Simulation summary

Crystal & Symmetry & Theory & Remark & Formation energy from the elements [eV per atom] \\
\hline
SnAlLa & P$\bar{6}$m2 & MACE-MPA-0 (machine-learned potential) & - & -0.59 \\
AgTaTiC & R3m & TM & - & -0.42 \\
Cs6OS2 & P-3m1 & PBEsol+D3(BJ) & - & -1.20 \\
AuNaBaF$_{6}$ & C2 & r2SCAN-L & doubtful: it includes the strain energy of another functional's geometry & -2.40 \\
half-Heusler CoZrAs & - & PBEsol & - & -0.94 \\
HfSrF$_{6}$ & R$\bar{3}$m & LDA & doubtful: it includes the strain energy of another functional's geometry & -4.04 \\
ScRhNiIn & F-43m & r2SCAN & - & -0.65 \\
lithium gallate & I$\bar{4}$2d & LDA & - & -2.21 \\
CuAg$_{2}$SiTe$_{4}$ & I$\bar{4}$2m & TM & doubtful: it includes the strain energy of another functional's geometry & 0.05 \\
Al$_{2}$GaSc$_{3}$N$_{6}$ & P$\bar{3}$m1 & PBEsol & - & -1.45 \\
GaAlAs2 & P2/m & PBEsol & - & -0.17 \\
Ca3InAsO3 & P63/mmc & MACE-MPA-0 (machine-learned potential) & - & -1.77 \\
RhMoV$_{2}$ & P4/mmm & r2SCAN+SOC & - & -0.26 \\
Nb2ZrTiN4 & P3m1 & vdW-DF3-opt2 & - & -1.61 \\
NbWSSe3 & P3m1 & HSE06+D3(BJ) & - & -0.87 \\
PbCd$_{4}$S$_{4}$Se & R3m & PBEsol & - & -0.55 \\
PbMn$_{4}$Sr$_{2}$Ge$_{3}$ & Amm2 & SOGGA & - & -0.17 \\
Ta$_{2}$CaSrBa$_{2}$O$_{9}$ & P$\bar{3}$m1 & r2SCAN+D3(BJ) & - & -3.37 \\
PbCa$_{2}$I$_{6}$ & C2/m & vdW-DF2 & - & -1.77 \\
Al$_{2}$Co$_{2}$Si & P$\bar{3}$m1 & r2SCAN+rVV10 & - & -0.46 \\
Pt$_{3}$NbS$_{8}$ & P$\bar{3}$m1 & r2SCAN+SOC & doubtful: it includes the strain energy of another functional's geometry & -0.55 \\
Ga$_{3}$InBP$_{5}$ & R3m & optPBE-vdW & doubtful: it includes the strain energy of another functional's geometry & -0.19 \\
Al$_{3}$Sr$_{2}$Ge & P$\bar{6}$m2 & PBEsol & - & -0.33 \\
La$_{4}$S$_{2}$TeSeH$_{4}$ & C2/m & mBEEF & - & -1.62 \\